Calculated properties

PBEsol gives the Ni solute atom at the (111) surface of rhodium in Fm3̄m, No. 225 (unreconstructed (332) vicinal face, close-packed B ledges with triangular microfacets, 12.3 Å terraces, Ni(ad) in an hcp hollow on the terrace, one per 8.0 Å of ledge) (remark: converged only to about 0.04 eV) a work function change relative to the clean surface of -0.21 eV. PBEsol gives the Al solute atom at the (0001) surface of ruthenium in P6₃/mmc, No. 194 (Al adatom attached to the close-packed A step (square microfacet), one per 8.1 Å of step, unreconstructed vicinal (011̄9) surface, alternating A and B steps, mean terrace width 10.5 Å) (remark: converged only to about 0.04 eV) a work function change relative to the clean surface of -0.03 eV. PBEsol gives the Al solute atom at the (100) surface of copper in Fm3̄m, No. 225 (stepped (9 1̄ 1) surface without reconstruction, 11.4 Å terraces, steps parallel to [011], one first-layer Cu at the terrace center replaced by Al for every 7.6 Å of step) (remark: converged only to about 0.04 eV) a work function change relative to the clean surface of -0.03 eV. PBEsol predicts that atomic O_ads on the (111) face of nickel in Fm3̄m, No. 225 (unreconstructed (557) vicinal, 12.0 Å wide terraces bounded by close-packed A steps (square microfacets), O in mid-terrace hcp hollows with 3 bonds to terrace Ni, adsorbates 7.3 Å apart parallel to the steps) (remark: converged only to about 0.04 eV) has a work function change relative to the clean surface of 0.09 eV. PBEsol predicts that the Cu solute atom at the (110) surface of molybdenum in Im3̄m, No. 229 (stepped (5 4 1̄) surface without reconstruction, 11.5 Å terraces, step edges parallel to [11̄1] and decorated with Cu adatoms 8.1 Å apart) (remark: converged only to about 0.04 eV) has a work function change relative to the clean surface of 0.00 eV. PBEsol gives atomic Cl_ads on the (111) face of silver in Fm3̄m, No. 225 (fcc-hollow Cl, 3-fold coordinated by terrace Ag in the middle of a terrace 14.1 Å across, non-reconstructed (557) slab with close-packed A-type edges (square microfacets), 8.6 Å of step per adsorbate) (remark: converged only to about 0.04 eV) a work function change relative to the clean surface of 0.14 eV. PBEsol gives atomic H_ads on the (111) face of platinum in Fm3̄m, No. 225 (unreconstructed stepped (332) surface, 12.8 Å wide terraces, close-packed B steps with triangular microfacets, H adsorbed in hcp hollows at the terrace center every 8.3 Å parallel to the step, each bound to 3 terrace Pt) (remark: converged only to about 0.04 eV) a work function change relative to the clean surface of -0.02 eV.